crystal, symmetry, functional, magnitude of the V quadrupole coupling constant [MHz], max. NQR freq. (V) [MHz]
Sr3Hf2VO9, C2/m, r2SCAN+U, 4.44, 0.951